the aqueous cleavage of the Si-Si bond of SiH(OH)-SiH2 in the ring SiH(OH)(SiH2)3 (a cluster model of amorphous silicon) by F⁻, 3 further explicit waters, etchant at 1 mol/L, associative path; r2SCAN-D4/SMD//B3LYP-D4 (remark: this method missed its lab check; in ωB97M-V/SMD it lies below a neighboring minimum, so is no barrier from that side); ΔG(TS2, Si–Si cleavage) vs. separated reactants at 25 °C: 14.6 kJ/mol
InGaZnO4 (amorphous, quench rate = 3 K/ps), Ga atom (bonded to 4 O; 2.71 Å from the defect) at interstitial H (charge -1; as H on metal; nearest metals Zn at 1.5 Å, Ga at 2.5 Å, Ga at 2.7 Å, In at 2.9 Å and Ga at 3.0 Å); LAK on r2SCAN geometries (remark: such values missed their lab check; a learned potential made the glass; usually not the lowest form at this charge; includes a lasting rearrangement of the glass); C_Q (e²qQ/h) of ⁷¹Ga: 11.2 MHz
gaseous EtCp, name: ethylcyclopentadienyl radical; r2SCAN-D4//ωB97X-D3(BJ) (remark: not checked against measurements); vertical IE: 7.84 eV; EA (vertical): 1.32 eV; vertical electron detachment energy of the anion: 1.78 eV
surface-fluorinated (-111)-oriented monoclinic HfO2 (fluorine areal density 18.3 nm⁻²), surface F atom (bonded to 2 Hf; 0.5 Å below the adsorbate-free surface's top heavy atom) beside intact adsorbed SiMe3(NMe2), adsorption density 0.76 nm⁻²; HSE06 ΔSCF on r2SCAN+rVV10 geometries (remark: its lab check passed, but had no case like this; the surface is metastable, as it has a lower form; a bond of the surface opens); BE(F 1s) relative to E_vac of the surface prior to adsorption (single-line experimental calibration): 691.92 eV
Sr-doped polar orthorhombic HfO2 (Pca2₁) with Sr on 3.12% of cation sites and charge-compensating vacancies on 1.56% of O sites, +1% biaxially strained (001) film, disorder represented by a single Hf31SrO63 SQS, concerted polarization flip via Pbcm as the oxygens pass between cations from one side of their plane to the other; PBEsol (remark: the same calculation in r2SCAN+rVV10 missed its lab check; real films switch at far lower fields); theoretical intrinsic coercivity from the steepest slope of the polarization-reversal path, forward: 18.0 MV/cm; intrinsic switching field from the maximum slope of the energy path, backward: 17.9 MV/cm
gas-phase reaction SnCl3(OiPr) → SnCl3(OH) + propene; ωB97M(2)//PBE0-D3(BJ) (remark: not checked against measurements); enthalpy of activation at 298 K (one step): 227.8 kJ/mol
gaseous NbF5(SMe2); PBE0-D3(BJ); shortest Nb–F bond distance between the central atom and a ligand: 1.842 Å; largest Nb-F separation between central Nb and a ligand F: 1.880 Å; R(Nb-S), central atom-ligand: 2.733 Å; q(Nb) of the central atom, IAO: 2.10 e; q_Bader(Nb), central atom: 3.09 e
Ru (P63/mmc), cleavage on the (10-11) plane, cut between atomic planes 1.71 Å apart; r²SCAN; rigid-body separation energy E_sep at a crack opening of 0.15 Å: 0.213 J/m²; rigid-body separation energy E_sep at a crack opening of 0.3 Å: 0.721 J/m²; rigid-body separation energy E_sep at a crack opening of 0.45 Å: 1.367 J/m²; rigid-body separation energy E_sep at a crack opening of 0.52 Å: 1.686 J/m²; rigid-body separation energy E_sep at a crack opening of 0.6 Å: 2.050 J/m²; rigid-body separation energy E_sep at a crack opening of 0.8 Å: 2.923 J/m²
tetragonal RhSn4 (No. 142), crystal structure from r2SCAN; LAK; product of bulk resistivity and electron mean free path for current along a, with constant mean free path: 20.3 ×10⁻¹⁶ Ω m²; ρ₀λ product along c (constant mean free path approximation): 33.2 ×10⁻¹⁶ Ω m²; ρ×λ figure of merit (constant mean free path, from the isotropic average of the conductivity tensor): 23.3 ×10⁻¹⁶ Ω m²
initially bare Al(100), after adsorbing 18.9 H per nm², reaction H(g) → H(surface), 1.27 nm² cell; rev-vdW-DF2//r2SCAN+rVV10 (remark: r2SCAN+rVV10 missed its lab check); mean reaction energy between zero coverage and this coverage: -2.40 eV
cubic Ta (No. 229), C interstitial at the 1/2⟨111⟩ screw dislocation, b = 1/2⟨111⟩, line direction ⟨111⟩, defect spacing of 8.5 Å along the line; PBEsol (remark: the same calculation in r2SCAN missed its lab check); defect–dislocation binding energy, positive for attraction: 0.42 eV
gaseous WO2I, partial pressure 10 Pa in 100 Pa of N2; unimolecular rate theory on r2SCAN-D4//PBE0-D3(BJ) (remark: the same calculation in ωB97M-V missed its lab check on main-group rates); lg(k_upper / s⁻¹) at 100 °C, one-step unimolecular decomposition, sum over channels: -34.1; lg(k_upper / s⁻¹) at 200 °C, one-step unimolecular decomposition, sum over channels: -24.3; lg(k_upper / s⁻¹) at 300 °C, one-step unimolecular decomposition, sum over channels: -18.0; lg(k_upper / s⁻¹) at 400 °C, one-step unimolecular decomposition, sum over channels: -13.7
one Na atom on a free-standing trigonal-prismatic (1H) MoS2 monolayer missing two adjacent S atoms from its upper face; HSE06+rVV10 on r2SCAN+rVV10 geometries (remark: not checked against measurements); ΔE‡ for downward passage through the sheet, relative to the landing site on the upper face: 6.59 eV; energy barrier for penetration through the sheet from below, measured from the landing site: 6.34 eV
reaction acac* → CH3C(O)CC(CH3)O* + H* on Ru/Si-terminated CsCl-type RuSi(110), acac: acetylacetonate; RPBE//rev-vdW-DF2 (remark: not checked against measurements); reaction energy with each species adsorbed separately: -0.27 eV
gaseous SbEtCl2⁻, doublet, anion of: dichloro(ethyl)antimony; ωB97X-D3(BJ); center-to-ligand Sb-C separation: 2.152 Å; center-to-ligand Sb-Cl separation: 2.613 Å; θ_C-Sb-Cl: 85 degrees; Cl-Sb-Cl bond angle: 168 degrees
CNC(CH2)NC adsorbed on Rh(111) precovered with 9.9 O per nm², 1.01 nm² cell; rev-vdW-DF2 (remark: this method missed its lab check on clean surfaces; the layer rearranges into a higher form than its reference, and a lower one may exist; the search may have missed a lower arrangement of the layer); formation energy taking CH4(g), NH3(g) and H2(g) as reference states: 7.65 eV; adsorption energy penalty vs. the clean surface (positive = weaker binding): 1.73 eV
cubic InP (No. 216), uniaxial deformation normal to the (110) planes, Poisson effect suppressed; r²SCAN; bond distance r_In–P (bond with the largest elongation, ε_tensile = 0%): 2.558 Å; bond distance r_In–P (bond with the largest elongation, ε_tensile = 1.2%): 2.572 Å; bond distance r_In–P (bond with the largest elongation, ε_tensile = 3%): 2.594 Å; bond distance r_In–P (bond with the largest elongation, ε_tensile = 6%): 2.634 Å; bond distance r_In–P (bond with the largest elongation, ε_tensile = 9%): 2.679 Å; bond distance r_In–P (bond with the largest elongation, ε_tensile = 12%): 2.728 Å
acetylacetonate release SiI2OC(CH3)(CHC(CH3)(O))* → acac* + SiI2* on mixed Co/Si-terminated CoSi(100), acac: acetylacetonate; r2SCAN+rVV10//rev-vdW-DF2 (remark: the same calculation in rev-vdW-DF2 missed its lab check; an adsorbate has partly split; the barrier may be too low, as DFT didn't follow the whole path; the slab's lower magnetic state isn't used); barrier height from the adsorbed reactant to the transition state: 0.69 eV
SiHBr + Cl⁺ + 2e⁻ channel in the electron ionization of gas-phase SiHClBr; PBE0-D3(BJ)//ωB97X-D3(BJ) (remark: not checked against measurements); thermochemical threshold at 0 K: 16.47 eV
bare (111) surface of Cu2O, ordered monolayer of the thiol C11H24OS (R-SH → RS* + H*, R = 11-hydroxyundecyl, H* on a surface anion), packing density 3.23 molecules/nm², 1 per supercell; rev-vdW-DF2 (remark: not checked against measurements; a non-stoichiometric surface may be more stable; includes a rearrangement of the surface); SAM formation energy per molecule vs the unfunctionalized surface and gas-phase precursor (negative if exothermic): -2.58 eV; area-normalised energy of reaction between the uncoated substrate and the vapour (negative when exothermic): -8.3 eV/nm²
AlN(0001) covered by 3/4 ML OH + 1/4 ML H2O at Al atop sites, band of the bend of OH bonded to Al (mixed with the torsion of OH2 bonded to Al; the higher in wavenumber of 2 such; 5 modes per cell), supercell cross-section 1.0 nm²; r2SCAN+rVV10 (remark: not checked against measurements; the slab has an unscreened polarization field; noisy force constants); IR intensity per cell from the dynamic dipole normal to the surface: 92 km/mol
dissociative electron attachment to gas-phase RuHCl yielding Cl⁻ and RuH; PBE0-D3(BJ)//ωB97X-D3(BJ) (remark: not checked against measurements; a ground state's spin is unsure); thermochemical threshold at 0 K: -0.03 eV
amorphous mixed oxide of indium, gallium and zinc in the atomic proportions 2:3:1, O atom (bonded to 2 In and 2 Zn; 2.55 Å from the defect) at interstitial H (charge -1; as H on metal; nearest metals In at 1.8 Å, Ga at 1.8 Å, Zn at 2.8 Å, Ga at 3.0 Å and In at 3.1 Å); r²SCAN (remark: not checked against measurements; a learned potential made the glass; usually not the lowest form at this charge; without the cell's charged background, about 0.2 eV higher per unit of positive charge; with the core hole its sign may differ); O 1s binding energy shift in the initial-state approximation, relative to the O mean in the pristine film: -0.09 eV; initial-state chemical shift of the O 1s XPS binding energy from the same atom's defect-free value: -0.42 eV
Be-doped layered hexagonal ZnO (41.7% of cation sites, layers held flat), cell and ions relaxed to zero stress, single Zn28Be20O48 SQS cell; LDA (remark: not checked against measurements); total energy relative to the wurtzite structure: 239.9 meV per formula unit